{"formula": "In monomer at an A step (square microfacet) on Pt(111)", "xc": "RPBE", "remark": "the same calculation in r2SCAN+rVV10 missed its lab check on metal adatoms", "ΔE_ads at the bottom of the step, from the free atom (negative for exothermic adsorption) [eV]": -3.772}
{"formula": "adsorbed Fe monomer at a type-B step (triangular microfacet) on Zn(0001)", "xc": "RPBE", "remark": "the same calculation in r2SCAN+rVV10 missed its lab check on metal adatoms; the adatom is metastable, as it's lower once it enters or rearranges the surface", "ΔE_ads at the bottom of the step, from the free atom (negative for exothermic adsorption) [eV]": -2.898}